Calculated properties

Within vdW-DF2, neutral N on the As site (NAs) in Al₄NP₂As in #8 (vs. pure elements, 32 atoms/cell) (remark: doubtful: it includes the strain energy of another functional's geometry) is found to have a formation energy E_f of -1.13 eV.
Neutral interstitial Li (Liᵢ) in RbHg₂F₅ (rubidium mercury fluoride) in #71 (vs. pure elements, 32 atoms/cell) was studied in BEEF-vdW (remark: doubtful: it includes the strain energy of another functional's geometry), where its formation energy E_f equals -3.08 eV.
Within DFT-r2SCAN, a neutral Ba monovacancy (VBa) in double perovskite WCdBa₂O₆ in #225 (vs. pure elements, 30 atoms/cell) is found to have a formation energy E_f of 9.72 eV.
Within MACE-MPA-0 (machine-learned potential), a neutral Sc monovacancy (VSc) in intermetallic ScIrAu₂ in #123 (vs. pure elements, 32 atoms/cell) is found to have a formation energy E_f of 3.55 eV.
Within r²SCAN+SOC, a neutral Te vacancy (site 4 of 5) in CdHg3ZnTe5 in Cm (30-atom cell, from the pure elements) (remark: doubtful: it includes the strain energy of another functional's geometry) is found to have a formation energy E_f of 2.77 eV.
Within PET-OMat-S (machine-learned potential), a neutral Au monovacancy (VAu) in intermetallic AuCu₂In in #119 (vs. pure elements, 36 atoms/cell) is found to have a formation energy E_f of 0.92 eV.
Within DFT-HSE06, a neutral Pd monovacancy (VPd) (site 3 of 3) in intermetallic Pd₅Ag in #123 (54-atom simulation cell, Pd-rich chemical potentials) (remark: doubtful: it includes the strain energy of another functional's geometry) is found to have a formation energy E_f of 1.21 eV.
A neutral Al-on-Ga antisite (site 2 of 4) in Ga4Al2As5Sb in P1 (24-atom cell, from the pure elements) was studied in MACE-MPA-0 (machine-learned potential), where its formation energy E_f equals -0.28 eV.
Neutral Al on the Y site (AlY) in intermetallic Y₂Cu₄GaAl₃ in #115 (vs. pure elements, 30 atoms/cell) was studied in DFT-PBEsol, where its formation energy E_f equals 2.94 eV.
Within MS-PBEl, a neutral Mg-on-Zr antisite in Mg2ZrO4 in Fd-3m (28-atom cell, from the pure elements) (remark: doubtful: it includes the strain energy of another functional's geometry) is found to have a formation energy E_f of 7.32 eV.
Within r²SCAN-L, neutral Ag on the Ga site (AgGa) in intermetallic ScAgGa in #187 (vs. pure elements, 36 atoms/cell) (remark: doubtful: it includes the strain energy of another functional's geometry) is found to have a formation energy E_f of 1.08 eV.
Within HSE06+D3(BJ), neutral Te on the Se site (TeSe) (site 2 of 3) in Hf₄S₃Se₃Te₂ in #1 (vs. pure elements, 24 atoms/cell) (remark: doubtful: it includes the strain energy of another functional's geometry) is found to have a formation energy E_f of 0.84 eV.
Within DFT-PBEsol, a neutral In monovacancy (VIn) in Ba₂OsInO₆ (barium osmium indium oxide) in #225 (vs. pure elements, 40 atoms/cell) (remark: not the ground state; doubtful) is found to have a formation energy E_f of 1.85 eV.
Within MS0, neutral P on the Sb site (PSb) in Al₆P₂As₃Sb in #156 (vs. pure elements, 48 atoms/cell) (remark: doubtful: it includes the strain energy of another functional's geometry) is found to have a formation energy E_f of -1.50 eV.
Within DFT-r2SCAN, a neutral Pt monovacancy (VPt) in PtTl₂Cl₅Br in #107 (vs. pure elements, 36 atoms/cell) is found to have a formation energy E_f of 4.02 eV.
Neutral Al on the Zr site (AlZr) in intermetallic Zr₂FeAl₃ in #166 (vs. pure elements, 24 atoms/cell) was studied in DFT-PBEsol, where its formation energy E_f equals 0.82 eV.
Neutral Cu on the Ni site (CuNi) (next to 3 Cu and 9 Ni) in intermetallic Ni₃Cu in #12 (36-atom simulation cell, Cu-rich chemical potentials) was studied in DFT-r2SCAN, where its formation energy E_f equals 0.19 eV.
Within DFT-r2SCAN, a neutral Zn monovacancy (VZn) in intermetallic CaLa₂Zn in #123 (vs. pure elements, 32 atoms/cell) is found to have a formation energy E_f of 1.29 eV.
Within AM05, a neutral Zn monovacancy (VZn) in intermetallic Mg₂YPd₄Zn in #166 (vs. pure elements, 32 atoms/cell) (remark: doubtful: it includes the strain energy of another functional's geometry) is found to have a formation energy E_f of 2.31 eV.
A neutral Cd monovacancy (VCd) in PbCdSn₂Te₄ (lead cadmium tin telluride) in #10 (vs. pure elements, 32 atoms/cell) was studied in PET-OMAD-S (machine-learned potential), where its formation energy E_f equals 0.83 eV.
Within DFT-r2SCAN, a neutral Cu monovacancy (VCu) (next to 6 Cu and 8 Ti) in intermetallic Ti₄MoCu₃ in #123 (vs. pure elements, 32 atoms/cell) is found to have a formation energy E_f of 1.24 eV.
Within PET-OMat-S (machine-learned potential), a neutral Sc vacancy (8-fold site) in Sc4NiCu3 in P4/mmm (32-atom cell, from the pure elements) is found to have a formation energy E_f of 2.25 eV.
Within DFT-PBEsol, neutral Cu on the Mn site (CuMn) in intermetallic MnCu₄In in #186 (vs. pure elements, 36 atoms/cell) is found to have a formation energy E_f of -0.07 eV.
Within DFT-HSE06, the neutral K self-interstitial (Kᵢ) in KGaCr₂O₈ (potassium gallium chromium oxide) in #12 (vs. pure elements, 36 atoms/cell) (remark: doubtful: it includes the strain energy of another functional's geometry) is found to have a formation energy E_f of -1.75 eV.